Simulation summary

We ran SevenNet-0 (machine-learned potential) on a neutral Sb vacancy (V_Sb) in skutterudite BaFe4Sb12 (pure-element reservoirs, 34-atom supercell) and found that its defect formation energy is 1.79 eV.

We ran r2SCAN on MnAgZn (P4/nmm) (remark: doubtful: a missing or small moment may come from starting with too little spin, or none) and found that its ΔH_f is 0.16 eV atom⁻¹.

When Ga3 S1 Se1 Te1 (Cm) is calculated with PET-OMAD-S+D3(BJ) (machine-learned potential), the Hill shear modulus is 21.39 GPa, the Young's modulus (Voigt–Reuss–Hill average) is 53.72 GPa and the Voigt-Reuss-Hill Poisson ratio ν_VRH is 0.256.

We ran r2SCAN on Ag1 Ga2 La8(010) surface (C2/m) (7.7 Å slab) and found that its surface energy σ is 0.80 J m⁻².